- (110)-oriented B2 GdCu surface, 14.6 Å slab: HSEsol (remark: doubtful: it includes the strain energy of another functional's geometry) E$_{surf}$ 1.1 J/m^2
- CsHg$_{2}$InTe$_{4}$ in I222: r²SCAN lattice parameter a 7.376 Å, cell length b 9.238 Å, unit cell dimension c 9.838 Å
- Ni8Ga2Sb, (001) film, about 11 Å thick (on the ordered crystal's own axes), with Pt for the outermost Ni: vdW-DF3-opt2 work function φ 5.2 eV
- BaZn$_{2}$Al in R3m: HSE06 density of states N(E) averaged over approximately E$_{F}$ ± 0.2 eV 0.507 states/eV per atom, average Fermi velocity 5.672 10⁵ m/s